Simulation summary

At the r2SCAN+rVV10 level, a parallel bilayer of H-WTe2 on SnS2 in AbC AbA stacking (anion positions in capital letters, lowest plane first, strained to remove the lattice mismatch) (remark: not checked against measurements; rough, as the gap is nearly or fully closed) shows a distance from the top atomic plane of the lower layer to the bottom atomic plane of the upper layer of 3.332 Å, a Δφ (electrostatic potential in vacuum, above minus below) of 140.2 mV, an interlayer shear frequency ωS in the rigid-layer model of 14.8 1/cm, an interlayer breathing mode of rigid layers of 25.9 1/cm and an areal density of electrons transferred from the bottom to the top layer of -5.27 ×10¹² cm⁻².
At the r2SCAN+rVV10 level, a loss peak (mostly the O-H stretch of hydrogen-bonded OH bonded to Si; the higher in wavenumber of 2 such) in the infrared difference spectrum (after less before, reacting groups only, field normal to the surface, 20 cm-1 line width) of the step Hf-O-H* + ZnEt2 → Hf-O-ZnEt* + C2H6 (earlier: HfCl4 binds at O-H and loses Cl as HCl, then H2O replaces the grafted group's Cl with OH, releasing HCl (three times)) on Q³ α-cristobalite SiO2(101) surface (4.9 SiOH nm⁻²) (1.6 nm² surface cell) (remark: such values missed their lab check in r2SCAN+rVV10; the product may have lower forms) shows a band position (harmonic approximation) of 3359 1/cm.
According to r2SCAN+rVV10//rev-vdW-DF2, the reaction Ti(N(CH3)2)2Cl2* + SiI3* → Ti(N(CH3)2)2Cl* + SiClI3* on Si/Ti-terminated Ti5Si3(0001) (remark: this method puts whole depositions too far uphill; run without spin, with rev-vdW-DF2's change with spin added; the program warned about an electronic state; an adsorbed state has a lower form, perhaps behind a barrier; a pose with a barely broken bond is lower) has an energy of reaction with all species adsorbed separately of 2.41 eV.
According to r2SCAN+rVV10, the reaction Sr-O + NH3 → Sr-NH2 + H-O of one molecule with one Sr-O bond in amorphous-phase SrTiO3 (one representative site: d(Sr–O) = 2.5 Å, attacked Sr neighbors 8 O, leaving O neighbors 1 Ti + 3 Sr, ∠Sr–O–X = 94°, 106°, 114° from this bond) (remark: this method missed its lab check on reaction energies; a learned potential made the glass; other bonds change too; the search is unsure in glasses with a metal) has an overall reaction energy from the free gas molecule and guest-free glass to the product (negative if downhill) of 1.37 eV.
According to DFT (PBEsol), layered hexagonal (held flat) Al0.75Sc0.25N with O on 6.25% of the anion sites and compensating vacancies on 2.08% of the cation sites (clamped to the wurtzite phase's (0001) plane at -2% biaxial strain, one quasi-random Al35Sc12N45O3 cell) (remark: not checked against measurements) has a ΔE relative to the wurtzite film of 382.3 meV per formula unit.
At the hybrid DFT (HSE06) level, the Zn_Al–C_N complex in AlN (defect charge -1, electron spin 1/2, point symmetry close to C_3v) shows a total spin population on the Al atoms of 0.05 electrons, a total spin population on the C atoms of 0.60 electrons, a total spin population on the N atoms of 0.24 electrons and a total spin population on the Zn atoms of 0.11 electrons.
At the ωB97M-V/C-PCM//B3LYP-D4 level, the aqueous cleavage of the Si-C bond of Si(OH)2F-CH2SiH3 (a cluster model of SiC or SiCO) by F⁻ with NH4⁺ (associative mechanism, 3 additional explicit waters, preformed etchant complex at 1 mol/L) (remark: this method missed its lab check) shows a free energy of the pre-reaction complex with respect to the isolated reactants at 25 °C of 5.0 kJ mol⁻¹, a relative Gibbs energy of TS1 (Si-F formation, 25 °C, separated reactants taken as zero) of 32.7 kJ mol⁻¹, a relative Gibbs energy of the intermediate adduct (25 °C, separated reactants taken as zero) of 9.4 kJ mol⁻¹, a Gibbs free energy of TS2 (Si–C bond cleavage with H transfer) relative to the separated reactants at 25 °C of 144.1 kJ mol⁻¹ and a free energy of the product complex with respect to the isolated reactants at 25 °C of -81.5 kJ mol⁻¹.
At the r2SCAN+rVV10 level, the reaction N-H* + Mn(iPr-amd)2 → N-Mn(iPr-amd)* + HiPr-amd (first ligand exchange; iPr-amd = N,N'-diisopropylacetamidinato) on β-Si3N4(0001) with 6.0 NH2 and 6.0 NH per nm² (1.50 nm² cell) shows a product-state bond length of the newly formed Mn–N bond of 2.04 Å.
At the HSE06 on r2SCAN geometries level, an O atom (bonded to 4 In at 2.06 to 2.36 Å) in amorphous In-Ga-O with In:Ga = 2:1 (quenched sample no. 3, free of defects) (remark: such values missed their lab check; a learned potential made the glass) shows an oxygen-17 quadrupolar coupling C_Q of 2.67 MHz.
According to r2SCAN+rVV10 on r2SCAN geometries, the recoil ejection of HfF4 from the surface of monoclinic HfO2(-111), starting from the bare surface, with 2 F put in place of O at 5.3 per nm² (Hf at z_top − 1.86 Å (z_top = highest atom), HfF4 kicked as one unit along the outward normal with its shared ligands, bonded to the surface via 3 Hf-O, 1 Hf-F and 4 F-Hf, A = 1.31 nm², T = 0 K) (remark: not checked against measurements) has a single-point removal energy of neutral HfF4 with no geometry optimization of 16.57 eV.
At the RPBE + transition-state theory with a kT/h prefactor level, a Si dangling bond (backed by three Si) near the interface of HfSiO4 on Si(001) (0.5 Å into the Si from interface 2, the lower (001) face of Si against HfSiO4, total charge 0, reaction: Si• + H2O → Si-OH + H) (remark: one path at one site in one model; the released atom ends up bonded, not free; an end point may not be fully relaxed; more than one step, with one saddle converged; the path dips below its start; not checked against measurements) shows a log10 of the zero-point-energy-corrected forward reaction frequency in Hz (s⁻¹) at 125 °C of 4.9 and a log10 of the zero-point-energy-corrected forward reaction frequency in Hz (s⁻¹) at 400 °C of 8.4.
At the HSE06 on r2SCAN geometries level, an H atom (neighbours Ga at 1.63 Å (which has 4 O), Zn at 1.65 Å (3 O); nearest O at 2.55 and 2.60 Å) at an O vacancy holding one H (charge -1; as H on metal; the missing O was bonded to 2 Ga and 1 Zn; nearest metals Zn at 1.8 Å, Ga at 1.8 Å, Ga at 2.4 Å, Ga at 3.0 Å and Ga at 3.2 Å) in amorphous Ga-Zn-O with Ga:Zn = 2:1 (remark: such values missed their lab check, which had only other elements; a learned potential made the glass; it may ionize in a larger cell; metals trap two of the electrons) shows a ²H QCC (C_Q) of 0.096 MHz and a ηQ of 0.26.
At the LAK on r2SCAN geometries level, the metal atom (of those within 4 Å) whose 1s level changes most at an O vacancy (charge +2) in amorphous Ga-Zn-O with Ga:Zn = 1:1 (remark: such values missed their lab check; a learned potential made the glass; some sites include a lasting rearrangement of the glass) shows a magnitude of the ⁷¹Ga quadrupole coupling constant C_Q, averaged over 9 sites where the metal is Ga of 36.2 MHz, a lower end of the range of unsigned ⁷¹Ga quadrupole couplings C_Q at 9 such gallium sites of 17.2 MHz, a largest magnitude of the ⁷¹Ga quadrupole coupling constant C_Q over 9 sites where the metal is Ga of 60.9 MHz and a standard deviation (1σ) of the magnitude of the ⁷¹Ga quadrupolar coupling constant C_Q over 9 sites where that atom is Ga of 18.1 MHz.
At the rev-vdW-DF2 level, AlClF2(ads) on RuAl(110) with Al/Ru termination (remark: some starts fell apart, so it may be short-lived) shows an adsorption-induced change in zero-point energy of 0.01 eV, a net Bader charge of the adsorbate of -0.22 e, a Δφ on adsorption at 1.01 nm² per adsorbate of 0.77 eV and a highest unscaled harmonic adsorbate frequency ω_max of 801 1/cm.
At the DFT (r2SCAN) level, one H sitting in an O vacancy of amorphous In-Ge oxide having In:Ge = 5:1 (two H–In bonds (1.70 Å, 2.15 Å), first O neighbour of H at 2.61 Å, defect in the -1 charge state) (remark: a learned potential made the glass; this method's wavenumbers just missed their lab check) shows a wavenumber of the stiffest harmonic H mode of 1831 1/cm and a net charge on H by Bader partitioning of -0.35 e.
According to DFT (r2SCAN), O interstitial near the amorphous HfO2/amorphous InGaZn4O7 interface (0.5 Å into the amorphous InGaZn4O7 from interface 1, bonded to 1 Ga + 1 In + 2 Zn at charge 0, bonded to 1 Ga + 1 In + 2 Zn at charge -2) (remark: one site in one model; shallow levels aren't counted; includes a wider rearrangement of the stack; the defect moves or rebonds away from this site) has a most stable defect charge state with the Fermi energy at the amorphous InGaZn4O7 valence-band edge of 0.00 e and an equilibrium charge state at EF = EC in a-InGaZn4O7 of -2 e.